Calculated properties

1. CuSbOSe [R3m], at 2 GPa: PBEsol unit cell dimension a 3.921 angstrom, lattice parameter c 15.88 angstrom, mass density 6.602 g/cc, nearest-neighbor distance averaged over all atoms 2.242 angstrom, shortest Sb–neighbor distance in the first coordination shell 2.264 angstrom, maximum distance from Sb to its first-shell neighbors 2.264 angstrom
2. zinc blende AlN: PBE compression modulus 194 GPa [experiment: AlN (wurtzite, P63mc): bulk modulus = 202 GPa]